Simulation summary

According to r2SCAN, GaPt4Si3 (Pm, no. 6) has a reflectance (450 nm) of 48 %, a reflectance (550 nm) of 44 %, a reflectance (633 nm) of 44 % and a reflectance (650 nm) of 44 %.
At the r2SCAN level, Zn3Rh4W (P4/mmm, no. 123) shows a reflectance (450 nm) of 58 %, a reflectance (550 nm) of 56 %, a reflectance (633 nm) of 54 % and a reflectance (650 nm) of 53 %.
At the r2SCAN level, Ag2EuBaS2F2 (P4mm, no. 99) shows a reflectance (450 nm) of 19 %, a reflectance (550 nm) of 19 %, a reflectance (633 nm) of 17 % and a reflectance (650 nm) of 17 %.
At the r2SCAN level, Ga2AuHf2 (P4/mbm, no. 127) shows a reflectance (450 nm) of 47 %, a reflectance (550 nm) of 48 %, a reflectance (633 nm) of 50 % and a reflectance (650 nm) of 50 %.
According to r2SCAN, V2PtC (P63/mmc) has a reflectance (450 nm) of 56 %, a reflectance (550 nm) of 67 %, a reflectance (633 nm) of 68 % and a reflectance (650 nm) of 67 %.
According to r2SCAN, AuRh2Ba6 (C2/m, no. 12) has a reflectance (450 nm) of 39 %, a reflectance (550 nm) of 38 %, a reflectance (633 nm) of 41 % and a reflectance (650 nm) of 41 %.
At the r2SCAN level, CoMoB (Pnma, no. 62) shows a reflectance (450 nm) of 55 %, a reflectance (550 nm) of 59 %, a reflectance (633 nm) of 62 % and a reflectance (650 nm) of 63 %.
According to r2SCAN+rVV10, CaMgSb2 (Pnma) has a reflectance (450 nm) of 42 %, a reflectance (550 nm) of 35 %, a reflectance (633 nm) of 39 % and a reflectance (650 nm) of 41 %.
At the r2SCAN level, LaCu2InGe (P4/nmm) shows a reflectance (450 nm) of 45 %, a reflectance (550 nm) of 48 %, a reflectance (633 nm) of 48 % and a reflectance (650 nm) of 48 %.
At the r2SCAN level, AlZn4Mg (Immm, no. 71) shows a reflectance (450 nm) of 86 %, a reflectance (550 nm) of 83 %, a reflectance (633 nm) of 81 % and a reflectance (650 nm) of 81 %.
At the r2SCAN level, Sn2Ga3In (Cmmm, no. 65) shows a reflectance (450 nm) of 89 %, a reflectance (550 nm) of 88 %, a reflectance (633 nm) of 88 % and a reflectance (650 nm) of 88 %.
At the r2SCAN level, Zn2CuV (P4/mmm, no. 123) shows a reflectance (450 nm) of 57 %, a reflectance (550 nm) of 56 %, a reflectance (633 nm) of 54 % and a reflectance (650 nm) of 54 %.
At the r2SCAN level, Zn16AgCa2 (R3m, no. 160) shows a reflectance (450 nm) of 71 %, a reflectance (550 nm) of 68 %, a reflectance (633 nm) of 67 % and a reflectance (650 nm) of 67 %.
At the r2SCAN level, Ga6Au2Ba (P4/mmm, no. 123) shows a reflectance (450 nm) of 74 %, a reflectance (550 nm) of 72 %, a reflectance (633 nm) of 74 % and a reflectance (650 nm) of 75 %.
According to r2SCAN, Dy2RhSi3 (P63/mmc) has a reflectance (450 nm) of 45 %, a reflectance (550 nm) of 49 %, a reflectance (633 nm) of 51 % and a reflectance (650 nm) of 51 %.
According to r2SCAN, RuTa3Zr2 (P6_3/mmc, no. 194) has a reflectance (450 nm) of 51 %, a reflectance (550 nm) of 61 %, a reflectance (633 nm) of 65 % and a reflectance (650 nm) of 65 %.
According to r2SCAN, Cr2ThB6 (Immm, no. 71) has a reflectance (450 nm) of 48 %, a reflectance (550 nm) of 52 %, a reflectance (633 nm) of 56 % and a reflectance (650 nm) of 57 %.
At the r2SCAN level, GaFeV6 (Pm-3, no. 200) shows a reflectance (450 nm) of 58 %, a reflectance (550 nm) of 64 %, a reflectance (633 nm) of 66 % and a reflectance (650 nm) of 67 %.
At the r2SCAN level, GaPd7P2 (I4/mmm, no. 139) shows a reflectance (450 nm) of 51 %, a reflectance (550 nm) of 59 %, a reflectance (633 nm) of 64 % and a reflectance (650 nm) of 64 %.
According to r2SCAN, Al9Ca5 (R-3m, no. 166) has a reflectance (450 nm) of 60 %, a reflectance (550 nm) of 58 %, a reflectance (633 nm) of 56 % and a reflectance (650 nm) of 56 %.
According to r2SCAN, Zn2CuCa (Cmcm, no. 63) has a reflectance (450 nm) of 47 %, a reflectance (550 nm) of 62 %, a reflectance (633 nm) of 70 % and a reflectance (650 nm) of 72 %.
According to r2SCAN+rVV10, RhNiCa2 (R3m, no. 160) has a reflectance (450 nm) of 54 %, a reflectance (550 nm) of 47 %, a reflectance (633 nm) of 44 % and a reflectance (650 nm) of 43 %.
At the r2SCAN level, L12 Ir3Sc shows a reflectance (450 nm) of 53 %, a reflectance (550 nm) of 69 %, a reflectance (633 nm) of 66 % and a reflectance (650 nm) of 66 %.
According to r2SCAN, Zn5Pd2Sc4 (P2/m, no. 10) has a reflectance (450 nm) of 46 %, a reflectance (550 nm) of 54 %, a reflectance (633 nm) of 65 % and a reflectance (650 nm) of 66 %.